DFT results

Cu at the Σ11 (332)[1-10] symmetric tilt grain boundary in bcc Mo, substituting for Mo, 4.3 solute atoms per nm² by r2SCAN + Landauer transport (remark: this method missed its lab check on pure metals' clean boundaries; may not be converged) => solute-induced increase in specific grain boundary resistance -0.048 fΩ m², resistance–area product (RA) 0.866 fΩ m², mean reflection coefficient for electrons 51.1 %, Landauer–Büttiker conductance per unit area 0.5895 ×10¹⁵ S/m²
B at the Σ5 (310)[001] symmetric tilt grain boundary in fcc Cu, interstitial, 4.95 solute atoms per nm² by LAK + Landauer transport (remark: the same calculation in r2SCAN missed its lab check on pure metals' clean boundaries; may not be converged) => solute-induced increase in specific grain boundary resistance 0.236 fΩ m², resistance–area product (RA) 0.393 fΩ m², mean reflection coefficient for electrons 31.0 %, Landauer–Büttiker conductance per unit area 0.7877 ×10¹⁵ S/m²
Cl at the Σ11 [1-10] symmetric tilt grain boundary with (113) boundary plane in fcc Rh, substituting for Rh, 1.19 solute atoms per nm² by PBEsol + Landauer transport (remark: the same calculation in r2SCAN missed its lab check on pure metals' clean boundaries) => solute-induced increase in specific grain boundary resistance 0.046 fΩ m², resistance–area product (RA) 0.248 fΩ m², mean reflection coefficient for electrons 36.8 %, Landauer–Büttiker conductance per unit area 1.484 ×10¹⁵ S/m²
substitutional Ag on Co sites at the Σ11 (113)[1-10] STGB in fluorite CoSi2, 1.07 solute atoms per nm² by LAK + Landauer transport (remark: the same calculation in r2SCAN missed its lab check on pure metals' clean boundaries; may not be converged) => solute-induced increase in specific grain boundary resistance 0.34 fΩ m², resistance–area product (RA) 2.40 fΩ m², mean reflection coefficient for electrons 65.6 %, Landauer–Büttiker conductance per unit area 0.2733 ×10¹⁵ S/m²
Σ5 (210)[001] symmetric tilt GB in CsCl-type RuAl with Cl on Ru sites, solute coverage 0.84 atoms/nm² by r2SCAN + Landauer transport (remark: this method missed its lab check on pure metals' clean boundaries; may not be converged) => solute-induced increase in specific grain boundary resistance 0.25 fΩ m², resistance–area product (RA) 2.06 fΩ m², mean reflection coefficient for electrons 73.4 %, Landauer–Büttiker conductance per unit area 0.3560 ×10¹⁵ S/m²
C guest atoms at the symmetric (11-22)[1-100] tilt boundary of hcp Ru, interstitial, 1.06 solute atoms per nm² by LAK + Landauer transport (remark: the same calculation in r2SCAN missed its lab check on pure metals' clean boundaries; may not be converged) => solute-induced increase in specific grain boundary resistance 0.004 fΩ m², resistance–area product (RA) 0.397 fΩ m², mean reflection coefficient for electrons 40.1 %, Landauer–Büttiker conductance per unit area 1.010 ×10¹⁵ S/m²
C (interstitial) at a grain boundary in NiAl (CsCl prototype, asymmetric Σ75, (3 -4 0)/(2 -11 10), 52.2°), site ranked 1 of 108 from the most stable by a learned potential, 0.81 solute atoms per nm² by PBEsol + Landauer transport (remark: the same calculation in r2SCAN missed its lab check on pure metals' clean boundaries; may depend on the cell's size; may not be converged) => solute-induced increase in specific grain boundary resistance 0.051 fΩ m², resistance–area product (RA) 0.740 fΩ m², average reflection probability R for electrons incident from the (3 -4 0) grain 43.1 %, average reflection probability R for electrons incident from the (2 -11 10) grain 43.6 %, Landauer–Büttiker conductance per unit area 0.5858 ×10¹⁵ S/m²
C at the Σ9 (221)[1-10] symmetric tilt grain boundary in fcc Ir, interstitial, 4.51 solute atoms per nm² by r2SCAN + Landauer transport (remark: this method missed its lab check on pure metals' clean boundaries; may not be converged) => solute-induced increase in specific grain boundary resistance 0.116 fΩ m², resistance–area product (RA) 0.751 fΩ m², mean reflection coefficient for electrons 59.5 %, Landauer–Büttiker conductance per unit area 0.7923 ×10¹⁵ S/m²
Cl substituting for Ti at the (101) twin boundary in C54 TiSi2, 2.49 solute atoms per nm², with a the shortest axis and c the longest by PBEsol + Landauer transport (remark: the same calculation in r2SCAN missed its lab check on pure metals' clean boundaries; may not be converged) => solute-induced increase in specific grain boundary resistance 1.11 fΩ m², resistance–area product (RA) 2.08 fΩ m², mean reflection coefficient for electrons 57.2 %, Landauer–Büttiker conductance per unit area 0.2751 ×10¹⁵ S/m²
Co substituting for Cu at the (211) twin boundary in θ-CuAl2, 2.71 solute atoms per nm² by PBEsol + Landauer transport (remark: the same calculation in r2SCAN missed its lab check on pure metals' clean boundaries; may include another fault beside the boundary; may not be converged) => solute-induced increase in specific grain boundary resistance 0.107 fΩ m², resistance–area product (RA) 0.973 fΩ m², mean reflection coefficient for electrons 49.0 %, Landauer–Büttiker conductance per unit area 0.5035 ×10¹⁵ S/m²